{"formula": "KLaZr2O6", "sg": "#121", "case": "(001)-plane biaxial strain: +1.2%", "xc": "r²SCAN+rVV10", "calculated VBM–CBM gap [eV]": 4.07}